Simulation summary

With r2SCAN on HSE06 geometries, we obtain for interstitial Zr in monoclinic ZrO2 [P21/c] (charge +3, spin 1/2, about C1 symmetry, nucleus: O with 4 Zr at 2.07 to 2.30 Å, 4.02 Å from the atom with the most spin) (remark: in a test radical the isotropic part was over 25% off the all-electron value) a ¹⁷O hyperfine coupling (A_xx + A_yy + A_zz)/3 of -1.88 MHz and a ¹⁷O dipolar hyperfine coupling T (A∥ = a_iso + 2T) of -2.21 MHz. With ωB97M-V/SMD//B3LYP-D4, we obtain for the aqueous cleavage of the Si-F bond of Si(SiH3)3-F (a cluster model of silicon after a halogen's etch) by OH⁻ (1 further explicit water, etchant at 1 mol/L, associative path) (remark: this method missed its lab check; with so few waters the separated reactants lie too high, so the etchant seems too reactive) a ΔE_el(separated reactants → reactant complex) of -15.8 kJ/mol, a ΔE_el(separated reactants → intermediate adduct) of -97.7 kJ/mol, an electronic energy change from the isolated reactants to transition state 2 (Si-F bond dissociation) of -92.5 kJ/mol and a product complex (PC) electronic energy relative to infinitely separated reactants of -100.3 kJ/mol.